{"formula": "U2BC2", "sg": "I4/mmm", "xc": "r2SCAN meta-GGA", "E_f [eV atom⁻¹]": -0.4}